Computed values

DFT (r2SCAN) gives an O atom (bonded to 3 In; 3.85 Å from the defect) at interstitial H (charge +1; as a hydroxyl; nearest metals In at 2.6 Å, Ga at 2.6 Å, In at 2.7 Å, In at 3.1 Å and In at 3.2 Å) in amorphous In-Ga-Zn oxide (In:Ga:Zn = 2:1:3) (remark: not checked against measurements; a learned potential made the glass; includes a lasting rearrangement of the glass; without the cell's charged background, about 0.2 eV higher per unit of positive charge; with the core hole its sign may differ) an O 1s BE shift (initial state only) vs. mean O BE of the defect-free film of -0.27 eV and an initial-state chemical shift of the O 1s XPS binding energy from the same atom's defect-free value of -0.03 eV.

DFT (r2SCAN) gives an O atom (bonded to 1 Ga and 3 Zn; 2.95 Å from the defect) at an O vacancy holding two H (charge 0; as two H on metals; the missing O was bonded to 2 Ga and 1 Zn; nearest metals Ga at 1.8 Å, Ga at 2.1 Å, Zn at 2.1 Å, Ga at 3.5 Å and Zn at 3.7 Å) in amorphous Ga-Zn oxide (Ga:Zn = 1:1) (remark: not checked against measurements; a learned potential made the glass; with the core hole its sign may differ) an O 1s BE shift (initial state only) vs. mean O BE of the defect-free film of 0.29 eV and an initial-state chemical shift of the O 1s XPS binding energy from the same atom's defect-free value of -0.25 eV.

DFT (r2SCAN) predicts that an O atom (bonded to 1 In and 3 Zn; 3.49 Å from the defect) at an O vacancy holding one H (charge -1; as H on metal; the missing O was bonded to 1 In and 2 Zn; nearest metals Zn at 1.7 Å, In at 1.9 Å, Zn at 2.0 Å, Zn at 3.1 Å and Zn at 3.4 Å) in amorphous In-Zn-O with In:Zn = 1:1 (remark: not checked against measurements; a learned potential made the glass; it may ionize in a larger cell; metals trap two of the electrons, and in HSE06 such forms are almost never as stable as charge +1; without the cell's charged background, about 0.2 eV higher per unit of positive charge; with the core hole its sign may differ) has an O 1s BE shift (initial state only) vs. mean O BE of the defect-free film of -0.43 eV and an initial-state chemical shift of the O 1s XPS binding energy from the same atom's defect-free value of -0.02 eV.

DFT (r2SCAN) predicts that an O atom (bonded to 3 Ga; 2.74 Å from the defect) at an O vacancy (charge +2; the missing O was bonded to 3 Ga; nearest metals Ga at 1.8 Å, Ga at 2.5 Å, Ga at 2.5 Å, Ga at 2.5 Å and Ga at 3.1 Å) in Ga2O3 in the amorphous state (remark: not checked against measurements; a learned potential made the glass; includes a lasting rearrangement of the glass; without the cell's charged background, about 0.2 eV higher per unit of positive charge; with the core hole its sign may differ) has an O 1s BE shift (initial state only) vs. mean O BE of the defect-free film of 0.22 eV and an initial-state chemical shift of the O 1s XPS binding energy from the same atom's defect-free value of 0.03 eV.